Task: estimate the LAK on r²SCAN geometries result for an In atom (bonded to 6 O at 2.09 to 2.40 Å) in amorphous phase of InGaZnO4 (3 K/ps quench) (defect-free, melt-quenched sample 3) (remark: such values missed their lab check, which had only other elements; a learned potential made the glass).
Answer: nuclear quadrupole interaction constant C_Q(¹¹⁵In) 197 MHz

Task: estimate the transition-state theory on r²SCAN+rVV10 result for tricarbonyl(trimethylenemethane)ruthenium adsorbed on a full inhibitor layer of ethanol (bound by EtOH + OH* → C2H5O* + H2O; 5.6 per nm²), less one molecule per cell, on Cu2O(100) with 5.6 bridging OH/nm² (model of native copper oxide) (lateral cell area 1.43 nm², under 10 Pa of gas) (remark: not checked against measurements; with estimated vibrations).
Answer: common logarithm of the fraction of sites occupied by the intact molecule at equilibrium at 250 °C, disregarding reactions -8.3

Q: What does PBEsol give for Al/Sb co-substituted anatase TiO2 with 4 Al and 4 Sb on the Ti sublattice per 8 f.u. (energetically most favorable arrangement found, stress-free (P2/c), referred to the ideal anatase cell with a ≤ b) (remark: the same calculation in PBEsol on the r2SCAN+rVV10 structure missed its lab check)?
A: The optical relative permittivity parallel to a is 3.68, the bb component of the electronic dielectric tensor is 3.68 and the optical dielectric constant along the c axis is 3.83.

Task: estimate the HSE06 on r²SCAN geometries result for a Ga atom (neighbours O at 1.82, 1.85 and 1.94 Å; H at 1.64 Å; nearest metal Ga at 2.92 Å; 1.64 Å from the defect) at an O vacancy holding one H (charge 0; as H on metal; the missing O was bonded to 2 Ga and 1 Zn; nearest metals Ga at 1.8 Å, Zn at 2.0 Å, Ga at 2.9 Å, Zn at 3.0 Å and Zn at 3.1 Å) in amorphous Ga-Zn oxide (Ga:Zn = 1:1) (remark: not checked against measurements; a learned potential made the glass; this method's Ga and In couplings were 30 to 70% too small in two measured radicals; the isotropic part lacks core polarization; this form is never the stable one in HSE06).
Answer: a_iso for ⁶⁹Ga 111 MHz, smallest-magnitude principal value of the ⁶⁹Ga hyperfine tensor 105 MHz, principal ⁶⁹Ga hyperfine coupling constant of intermediate magnitude 105 MHz and ⁶⁹Ga hyperfine coupling Azz (largest-magnitude principal value) 123 MHz

Task: estimate the ωB97X-D3(BJ) result for the transition state of the gas-phase oxygen transfer WOCl4 + CO → WCl4 + CO2 (singlet pathway).
Answer: imaginary frequency magnitude 523 1/cm, length of the extra tungsten-carbon bond connecting the two reaction partners 2.04 Å, Mayer bond order of the extra tungsten–carbon bond connecting the two reactant fragments 0.83 and Hirshfeld charge of the first reactant fragment -0.03 e

Q: What does ωB97X-D3(BJ) give for gaseous FCN⁻ (doublet, anion of: cyanogen fluoride)?
A: The q_Hirshfeld(F) is -0.30 e, the q_Hirshfeld(C) is -0.22 e, the q_Hirshfeld(N) is -0.49 e, the net Hirshfeld spin population at the F site is 0.25, the net Hirshfeld spin population at the C site is 0.47 and the net Hirshfeld spin population at the N site is 0.28.

Q: What does ωB97M-V/SMD//B3LYP-D4 give for the first transition state in the aqueous cleavage of the Si-N bond of Si(NHSiH3)2(OH)-NHSiH3 (a cluster model of silicon nitride) by water (helped by HF) (3 further explicit waters, etchant at 1 mol/L, associative path; at this point: Si-O forms)?
A: The Si-N WBO (bond to leaving group) is 0.50, the q_IAO(central Si) is 1.80 e, the partial charge on the leaving nitrogen from intrinsic atomic orbital analysis is -0.94 e and the Wiberg bond index (WBI) for the incipient Si–O bond is 0.08.

Task: estimate the LDA result for polar orthorhombic (Pca21) HfO2 with Ce on 6.25% of the cation sites (clamped to the polar phase's (111) plane at -2% biaxial strain, in its own lowest orientation, one quasi-random Hf30Ce2O64 cell) (remark: not checked against measurements).
Answer: energy referenced to the polar Pca21 film -0.3 meV per formula unit

Q: What does r²SCAN give for Li on Mg's site next to a vacancy of O in MgO (Fm-3m) (in its lowest form at each charge) (remark: not checked against measurements)?
A: The transition level ε(+1/0) measured from the VBM is 2.45 eV, the pressure derivative of the (+1/0) level position above the valence-band maximum is -12 meV/GPa and the shift per unit pressure of the (+1/0) trap depth measured from the conduction band edge, EC − ET is 74 meV/GPa.

Q: What does r²SCAN give for F in an interstitial position adjacent to Al on the Zr site (F_i–Al_Zr) in monoclinic zirconia (#14) (charge -2, on the O site with 3 Zr at 2.05 to 2.16 Å, atom: Al with 5 O at 1.83 to 2.14 Å, part of the defect)?
A: The net Bader charge on Al in the ground state is 2.50 e.

Task: estimate the PBE0-D3(BJ)//ωB97X-D3(BJ) result for the gas-phase dissociative ionization e⁻ + InMe2(SH) → InMe2⁺ + SH + 2 e⁻ (remark: not checked against measurements).
Answer: 0 K thermochemical limit for the reaction 9.17 eV

Task: estimate the r²SCAN+rVV10 result for one Na adatom on free-standing monolayer h-BN with a four-atom hole (one N and its three neighbours) whose 6 rim atoms each carry one H (relaxed adsorption geometry) (remark: this method missed its lab check).
Answer: normal distance to the central plane of the 2D layer 3.22 Å

Task: estimate the PBEsol on r²SCAN geometries result for an additional molybdenum atom in the amorphous W36Si14N50 matrix (inserted into the largest voids, then relaxed, average over sites) (remark: the same calculation in r2SCAN missed its lab check; a learned potential made the glass; the electronic state varies in some hops; the glass settled further at some sites; single hops understate the barrier to diffusion).
Answer: energy barrier of the most facile single hop 1.35 eV and E_sol at the saddle point of the easiest hop, referenced to bulk Mo 1.49 eV

Task: estimate the harmonic transition-state theory on optB88-vdW//rev-vdW-DF2 result for the cleavage of the acetylacetonate ligand from adsorbed AlH(acac) on Al/Ir-terminated IrAl(110) (both fragments remaining adsorbed) (acac: acetylacetonate) (remark: the same calculation in rev-vdW-DF2 missed its lab check on barriers; the saddle has no imaginary mode on a rigid slab; the surface itself rearranges; the barrier may be far too high, as the path may not begin at the reactant's lowest pose).
Answer: common logarithm of the rate constant of the back reaction in s⁻¹ per site, at 300 °C and unit coverages 9.3

Task: estimate the LC-ωPBE-D3(BJ)/SMD//B3LYP-D4 result for the reaction of the Cl⁻ anion with MoO2(OH)–OMoO2OH (model compound for MoO3) that cleaves the Mo–O linkage in water (microsolvated by 3 extra waters, 1 mol/L etchant, metal binds the entering ligand first) (remark: this method missed its lab check; includes the metal's uptake of water; the metal may hold too few waters; forms with a further bridge, which can be much lower, were left out).
Answer: free energy of the pre-reaction complex with respect to the isolated reactants at 25 °C -12.5 kJ mol⁻¹, Gibbs free energy of the first transition state (Mo-Cl bond formation) relative to the separated reactants at 25 °C 22.5 kJ mol⁻¹, Gibbs energy with respect to the infinitely separated reactants of the intermediate with the bond intact and a new group other than water coordinated to the metal at 25 °C 4.0 kJ mol⁻¹ and ΔG(separated reactants → product complex) at 25 °C 9.1 kJ mol⁻¹

Q: What does HSE06 give for Zn migration by the interstitial mechanism in HfZrO4 (Pc) (an ordered alloy, path: the lowest for long-range travel along one line, charge 0) (remark: not checked against measurements)?
A: The diffusion energy barrier is 1.68 eV.

Q: What does LC-ωPBE-D3(BJ)/SMD//B3LYP-D4 with no outer waters and a literature proton hydration energy give for the reaction [SnF(OH)3(H2O)2](aq) ⇌ [SnF(OH)4(H2O)]⁻(aq) + H⁺(aq) (remark: the same calculation in ωB97M-V/SMD missed its lab check; the method's mean absolute error on like measurements is 4.1 log units)?
A: The acid ionization constant (pK_a) at 25 °C is 6.0.

Task: estimate the transition-state theory on optB88-vdW//r²SCAN+rVV10 result for the reaction O-H* + MoO2Cl2 → O-MoO2Cl* + HCl at a full inhibitor layer of ethanol (bound by EtOH + OH* → C2H5O* + H2O; 5.9 per nm²) on a-HfO2 (6.7 OH/nm²) (lateral cell area 1.19 nm², under 10 Pa of gas) (remark: not checked against measurements; a surface atom is drawn up, over an unknown barrier; from a constrained structure, not a true saddle; one patch of a glass that a learned potential made; the true top may be higher; with estimated vibrations).
Answer: common logarithm of the forward reaction rate coefficient (per second, from the adsorbed state) at 400 °C 4.3

Q: What does B3LYP-D4/C-PCM with no outer waters give for aqueous [Ga(C2H3N3)(H2O)5]³⁺ (octahedral, singlet, ligand bound by 1 ring N, protonated at ring N; ligand, in any protonation state: 1,2,4-triazole)?
A: The bond distance between the gallium centre and the N donor in the ligand ring is 1.998 Å, the minimum Ga–O(H2O) bond distance is 2.007 Å and the length of the longest gallium–water bond is 2.023 Å.

Task: estimate the r²SCAN-D4//ωB97X-D3(BJ) result for the gas-phase dissociative ionization e⁻ + Ru(MeCp)H → Ru(MeCp) + H⁺ + 2 e⁻ (remark: not checked against measurements).
Answer: 0 K thermochemical limit for the reaction 16.89 eV

Task: estimate the LAK on r²SCAN geometries result for an In atom (bonded to 6 O; 3.94 Å from the defect) at interstitial H (charge -1; as H on metal; nearest metals Ga at 1.6 Å, In at 2.1 Å, Ga at 2.9 Å, Ga at 3.3 Å and Ga at 3.7 Å) in non-crystalline In–Ga–Zn oxide with [In]:[Ga]:[Zn] = 2:1:1 (remark: such values missed their lab check, which had only other elements; a learned potential made the glass; usually not the lowest form at this charge; includes a lasting rearrangement of the glass).
Answer: nuclear quadrupole interaction constant C_Q(¹¹⁵In) -295 MHz

Task: estimate the RPBE ΔSCF on r²SCAN+rVV10 geometries result for a C atom (bonded to H, 2 C and Hf; one of 5 alike) of intact adsorbed HfCp(NMe2)3 on pristine W(110) (coverage = 0.88/nm2) (remark: its lab check passed, but had no case like this; the hole is probably overscreened in this small cell; a charge-transfer final state, so the main line may lie higher).
Answer: carbon 1s electron binding energy below the Fermi level after calibration against a single experimental peak 285.13 eV

Q: What does harmonic transition-state theory on RPBE//rev-vdW-DF2 give for the reaction Ta(N(CH3)2)(NH2)* + H* → Ta(NH2)* + HN(CH3)2* on N-terminated ε-TaN(10-11)?
A: The 200 °C forward rate constant per site at unit coverages, log10(k/s⁻¹) is -10.8, the 300 °C forward rate constant per site at unit coverages, log10(k/s⁻¹) is -6.6, the 400 °C forward rate constant per site at unit coverages, log10(k/s⁻¹) is -3.6 and the common logarithm of the rate constant of the back reaction in s⁻¹ per site, at 300 °C and unit coverages is 1.8.

Task: estimate the r²SCAN+rVV10 result for a full inhibitor layer of tris(dimethylamino)(methyl)silane (bound by SiMe(NMe2)3 + H* → SiC5H15N2* + C2H7N) on amorphous SiO2 with 4.1 OH per nm² (1.45 nm² cell, 1.4 molecules per nm²) (remark: one patch of a glass that a learned potential made; the slab has a lower form).
Answer: mean surface-adsorbate Si-O bond length 1.65 Å, average Bader partial charge of the largest surface-bound fragment of a molecule 0.91 e and change in cell dipole moment relative to the uninhibited surface, positive with the positive end outward 0.57 e Å